1. SiH₃Cl(ads) on (Ni,Si)-terminated NiSi(111) with CH₂CHCH₂(ads) already present at 1.7 nm⁻², 1.16 nm² cell: rev-vdW-DF2 net Bader charge on the adsorbate -0.14 e, work function change on adsorption 0.38 eV, highest harmonic wavenumber of the adsorbate 2117 cm-1